DFT results

Within DFT (r2SCAN), CaPdIn4 (#63) is found to have a mean atomic volume of 23.6 Å3/atom. Li2Ti3O6 (Fddd) was studied in DFT-PBEsol, where its mean atomic volume equals 9.2 Å3/atom. Within r2SCANh, HgZn2Se3 (Fdd2) is found to have a mean atomic volume of 24.7 Å3/atom. Within DFT (r2SCAN), Zr2NTe (#160) is found to have a mean atomic volume of 17.7 Å3/atom. PrPt (#63) was studied in DFT (r2SCAN), where its mean atomic volume equals 24.6 Å3/atom. ScZrOsIr (F-43m) was studied in DFT (r2SCAN), where its mean atomic volume equals 17.1 Å3/atom. Y5SiSe4 (#87) was studied in DFT (r2SCAN), where its mean atomic volume equals 24.2 Å3/atom. Gd2InSbO7 (#74) was studied in DFT (r2SCAN), where its mean atomic volume equals 13.2 Å3/atom.